| crystal | system | method | remark | transition level below conduction band (+1/-1) [eV] | transition level above valence band (+1/-1) [eV] |
|---|---|---|---|---|---|
| N_O defect in a-In-Ga-O (In/Ga = 1/1) | O site with Ga–O = 1.83 Å and In–O = 2.11, 2.16 Å before defect formation | DD-PBE0 | a learned potential made the glass; not checked against measurements, and a related check on crystals missed; one site in one model | 1.18 | 2.32 |